First-principles data

[r²SCAN+rVV10] Y4P3 (R-3m): minimum Y–P interatomic distance = 2.73 Å
[r²SCAN+rVV10] Nb3TeI4Cl3 (P3m1): minimum Nb–Cl interatomic distance = 2.44 Å, minimum Nb–Te interatomic distance = 2.70 Å, minimum Nb–I interatomic distance = 2.88 Å
[r2SCAN meta-GGA] gadolinium ruthenate (Fd-3m): minimum Ru–O interatomic distance = 2.00 Å, minimum Gd–O interatomic distance = 2.22 Å
[r2SCAN meta-GGA] BaCuGa2 (Cmcm): minimum Cu–Ga interatomic distance = 2.48 Å, minimum Ba–Cu interatomic distance = 3.40 Å
[r²SCAN+rVV10] InSnF3 (Cmc21): minimum Sn–F interatomic distance = 2.11 Å, minimum In–F interatomic distance = 2.40 Å
[r2SCAN meta-GGA] Ba2ZnF6 (I4/mmm): minimum Zn–F interatomic distance = 1.94 Å, minimum Ba–F interatomic distance = 2.60 Å
[r²SCAN+U+rVV10] CuMnCl4 (P2/m): minimum Cu–Cl interatomic distance = 2.34 Å, minimum Mn–Cl interatomic distance = 2.46 Å
[r²SCAN+rVV10] AgSb (Cmcm): d_NN(Ag–Ag) = 2.93 Å, minimum Ag–Sb interatomic distance = 3.01 Å
[r²SCAN+rVV10] Ca2CdI6 (C2/m): minimum Cd–I interatomic distance = 3.02 Å, minimum Ca–I interatomic distance = 3.11 Å
[r2SCAN meta-GGA] stannite copper zinc germanium selenide (I-42m): minimum Cu–Se interatomic distance = 2.39 Å, minimum Ge–Se interatomic distance = 2.41 Å, minimum Zn–Se interatomic distance = 2.48 Å
[r²SCAN+rVV10] Ba2AlS4 (P-1): d_NN(S–S) = 2.10 Å, minimum Al–S interatomic distance = 2.20 Å, minimum Ba–S interatomic distance = 3.11 Å
[r2SCAN meta-GGA] CuGa3P2Se2 (P-4m2): minimum Ga–P interatomic distance = 2.36 Å, minimum Cu–Se interatomic distance = 2.39 Å
[r²SCAN+rVV10] ordered ZnTe0.25Se0.75 (P-43m): minimum Zn–Se interatomic distance = 2.46 Å, minimum Zn–Te interatomic distance = 2.58 Å
[r²SCAN+rVV10] ordered TaSe1.5S0.5 (P-1): minimum Ta–S interatomic distance = 2.46 Å, minimum Ta–Se interatomic distance = 2.58 Å
[r2SCAN meta-GGA] NbMnP (Pnma): minimum Mn–P interatomic distance = 2.34 Å, minimum Nb–P interatomic distance = 2.57 Å
[r2SCAN meta-GGA] NbRh3 (Pm-3m): minimum Nb–Rh interatomic distance = 2.73 Å
[r²SCAN+rVV10] Nb2PdSe2S4 (C2/m): minimum Pd–S interatomic distance = 2.34 Å, minimum Pd–Se interatomic distance = 2.45 Å, minimum Nb–S interatomic distance = 2.49 Å
[r²SCAN+rVV10] MoO3-II (P21/m): minimum Mo–O interatomic distance = 1.67 Å
[r2SCAN meta-GGA] rock-salt yttrium monoselenide (Fm-3m): minimum Y–Se interatomic distance = 2.88 Å
[r2SCAN meta-GGA] Nb14S5 (Pnma): minimum Nb–S interatomic distance = 2.47 Å
[r2SCAN meta-GGA] EuNbO3 (Imma): minimum Nb–O interatomic distance = 2.03 Å, minimum Eu–O interatomic distance = 2.54 Å
[r²SCAN+rVV10] FeWTe2 (P3m1): minimum Fe–W interatomic distance = 2.39 Å, minimum Fe–Te interatomic distance = 2.49 Å
[r2SCAN meta-GGA] La3MnGaS7 (P63): minimum Ga–S interatomic distance = 2.23 Å, minimum Mn–S interatomic distance = 2.56 Å, minimum La–S interatomic distance = 2.87 Å
[r2SCAN meta-GGA] Sc3Se4 (Cmmm): minimum Sc–Se interatomic distance = 2.68 Å
[r²SCAN+rVV10] MgGeI4 (C2/m): minimum Mg–I interatomic distance = 2.93 Å, minimum Ge–I interatomic distance = 2.99 Å
[r2SCAN meta-GGA] molybdenum diarsenide (C2/m): d_NN(As–As) = 2.44 Å, minimum Mo–As interatomic distance = 2.58 Å
[r²SCAN+rVV10] chalcopyrite silver indium telluride: minimum Ag–Te interatomic distance = 2.77 Å, minimum In–Te interatomic distance = 2.81 Å
[r²SCAN+rVV10] LaI2F (P63/mmc): minimum La–F interatomic distance = 2.47 Å, minimum La–I interatomic distance = 3.33 Å
[r2SCAN meta-GGA] Sc2SiS (Cmcm): d_NN(Si–Si) = 2.50 Å, minimum Sc–S interatomic distance = 2.55 Å
[r2SCAN meta-GGA] NiCu7 (Fm-3m): d_NN(Cu–Cu) = 2.52 Å, minimum Ni–Cu interatomic distance = 2.52 Å
[r2SCAN meta-GGA] V2MoO8 (C2/m): minimum V–O interatomic distance = 1.59 Å, minimum Mo–O interatomic distance = 1.85 Å
[r²SCAN+U+rVV10] Mn4SiO4(TeO3)Cl2 (P21/m): minimum Si–O interatomic distance = 1.63 Å, minimum O–Te interatomic distance = 1.90 Å, minimum Mn–O interatomic distance = 2.04 Å, minimum Mn–Cl interatomic distance = 2.40 Å